r2SCAN predicts that orthorhombic AuCu2Sc (Pmmn, no. 59) has a shear modulus of 32.0 GPa, a Young's modulus of 88.6 GPa, a Poisson ratio of 0.38, a density of 10.1 g/cm³, a hydrostatic bulk modulus of 127 GPa and a universal anisotropy index of 3.2.

r2SCAN predicts that cubic AlIrRuMn (F-43m, no. 216) has a shear modulus of 136 GPa, a Young's modulus of 342 GPa, a Poisson ratio of 0.25, a density of 11.6 g/cm³, a hydrostatic bulk modulus of 230 GPa and a universal anisotropy index of 0.23.

r2SCAN predicts that orthorhombic CdSO4 (Cmcm, no. 63) has a shear modulus of 29.3 GPa, a Young's modulus of 76.0 GPa, a Poisson ratio of 0.30, a density of 4.39 g/cm³, a hydrostatic bulk modulus of 57.6 GPa and a universal anisotropy index of 0.78. Measurements on CdSO4 (Pmn21) find a density of 4.691 g/cm³ (293 K).

r2SCAN predicts that Y2Ru2O7 (Fd-3m) has a shear modulus of 96.5 GPa, a Young's modulus of 251 GPa, a Poisson ratio of 0.30, a density of 6.25 g/cm³, a hydrostatic bulk modulus of 208 GPa and a universal anisotropy index of 0.01.